Computed values

With transition-state theory on PBEsol with r2SCAN+rVV10's prefactor, we obtain for a single Ir adatom at a B step (with a triangular microfacet), with Al in every second site of its edge, of Ir(111) (remark: the same calculation in r2SCAN+rVV10 missed its lab check on barriers; the adatom is metastable, as it's lower once it enters or rearranges the surface; the added element's arrangement is assumed) a rate constant k(25 °C) per path for descent of the step by hopping of 0.0082 s⁻¹, a rate constant k(100 °C) per path for descent of the step by hopping of 6.5 s⁻¹, a rate constant k(250 °C) per path for descent of the step by hopping of 13000 s⁻¹ and a rate constant k(400 °C) per path for descent of the step by hopping of 890000 s⁻¹.
Calculations on isolated Rh(ads) at step B (triangular microfacet) of Ru(0001) with transition-state theory on RPBE with PBEsol's prefactor (remark: the same calculation in r2SCAN+rVV10 missed its lab check on barriers) yield a rate constant k(25 °C) per path for descent of the step by hopping of 420000 s⁻¹, a rate constant k(100 °C) per path for descent of the step by hopping of 9.1e+06 s⁻¹, a rate constant k(250 °C) per path for descent of the step by hopping of 3e+08 s⁻¹ and a rate constant k(400 °C) per path for descent of the step by hopping of 2.1e+09 s⁻¹.
With transition-state theory on PBEsol with r2SCAN+rVV10's prefactor, we obtain for an Cu self-adatom at a close-packed step on Cu(100) (remark: the same calculation in r2SCAN+rVV10 missed its lab check on barriers) a rate constant k(25 °C) per path for descent of the step by hopping of 0.0024 s⁻¹, a rate constant k(100 °C) per path for descent of the step by hopping of 2.8 s⁻¹, a rate constant k(250 °C) per path for descent of the step by hopping of 8400 s⁻¹ and a rate constant k(400 °C) per path for descent of the step by hopping of 710000 s⁻¹.
Calculations on a Ta monomer at a close-packed step on W(110) with transition-state theory on RPBE with r2SCAN+rVV10's prefactor (remark: the same calculation in r2SCAN+rVV10 missed its lab check on barriers) yield a rate constant k(25 °C) per path for descent of the step by hopping of 2e-21 s⁻¹, a rate constant k(100 °C) per path for descent of the step by hopping of 9.2e-15 s⁻¹, a rate constant k(250 °C) per path for descent of the step by hopping of 3.6e-07 s⁻¹ and a rate constant k(400 °C) per path for descent of the step by hopping of 0.0058 s⁻¹.
With transition-state theory on PBEsol with r2SCAN+rVV10's prefactor, we obtain for a Mg monomer at a close-packed step on Mo(110) (remark: the same calculation in r2SCAN+rVV10 missed its lab check on barriers) a rate constant k(25 °C) per path for descent of the step by hopping of 300 s⁻¹, a rate constant k(100 °C) per path for descent of the step by hopping of 33000 s⁻¹, a rate constant k(250 °C) per path for descent of the step by hopping of 7e+06 s⁻¹ and a rate constant k(400 °C) per path for descent of the step by hopping of 1.4e+08 s⁻¹.
Calculations on a single Al adatom at an A step (with a square microfacet) of Pt(111) with transition-state theory on PBEsol (remark: the same calculation in r2SCAN+rVV10 missed its lab check on barriers) yield a rate constant k(25 °C) per path for descent of the step by hopping of 24000 s⁻¹, a rate constant k(100 °C) per path for descent of the step by hopping of 1.1e+06 s⁻¹, a rate constant k(250 °C) per path for descent of the step by hopping of 9.2e+07 s⁻¹ and a rate constant k(400 °C) per path for descent of the step by hopping of 1.1e+09 s⁻¹.
With transition-state theory on r2SCAN+rVV10 with PBEsol's prefactor, we obtain for a single Ru adatom at an A step (with a square microfacet) of Rh(111) (remark: this method missed its lab check on barriers; functionals disagree on its spin; the slab's magnetism may be an artefact) a rate constant k(25 °C) per path for descent of the step by hopping of 220 s⁻¹, a rate constant k(100 °C) per path for descent of the step by hopping of 25000 s⁻¹, a rate constant k(250 °C) per path for descent of the step by hopping of 5.5e+06 s⁻¹ and a rate constant k(400 °C) per path for descent of the step by hopping of 1.1e+08 s⁻¹.
Calculations on a single Au adatom at an A step (with a square microfacet) of Al(111) with transition-state theory on r2SCAN+rVV10 (remark: this method missed its lab check on barriers) yield a rate constant k(25 °C) per path for descent of the step by hopping of 3.9e+08 s⁻¹, a rate constant k(100 °C) per path for descent of the step by hopping of 2.1e+09 s⁻¹, a rate constant k(250 °C) per path for descent of the step by hopping of 1.4e+10 s⁻¹ and a rate constant k(400 °C) per path for descent of the step by hopping of 4e+10 s⁻¹.
Calculations on a single Ru adatom at a close-packed step of fcc Co(100) with transition-state theory on r2SCAN+rVV10 with RPBE's prefactor (remark: this method missed its lab check on barriers; the adatom is metastable, as it's lower once it enters or rearranges the surface) yield a rate constant k(25 °C) per path for descent of the step by hopping of 5.5e-09 s⁻¹, a rate constant k(100 °C) per path for descent of the step by hopping of 7.9e-05 s⁻¹, a rate constant k(250 °C) per path for descent of the step by hopping of 4.4 s⁻¹ and a rate constant k(400 °C) per path for descent of the step by hopping of 1900 s⁻¹.
With transition-state theory on PBEsol with r2SCAN+rVV10's prefactor, we obtain for a single Ru adatom at an A step (with a square microfacet) of Ag(111) (remark: the same calculation in r2SCAN+rVV10 missed its lab check on barriers; the adatom is metastable, as it's lower once it enters or rearranges the surface) a rate constant k(25 °C) per path for descent of the step by hopping of 0.073 s⁻¹, a rate constant k(100 °C) per path for descent of the step by hopping of 37 s⁻¹, a rate constant k(250 °C) per path for descent of the step by hopping of 44000 s⁻¹ and a rate constant k(400 °C) per path for descent of the step by hopping of 2.2e+06 s⁻¹.